Simulation summary

formula & space group & case & theory & result \\
\hline
Ag3Ga3SiSe8 & P-4 & - & DFT-HSE06 & net magnetization 0.00 μ_B/atom \\
ordered In$_{0.75}$Ga$_{0.25}$Sb & I$\bar{4}$2m, #121 & (110) surface plane & r2SCAN+rVV10 & surface energy per unit area 0.58 J/m^2 \\
MgHf$_{2}$N$_{3}$ & Immm, #71 & - & DFT-r2SCAN & net magnetization 0.00 μ_B/atom \\
ordered MgSn$_{0.5}$Si$_{0.5}$As$_{2}$ & I$\bar{4}$, #82 & - & strained cells' levels (r2SCAN, without spin-orbit coupling) & electron deformation potential 4.4 eV \\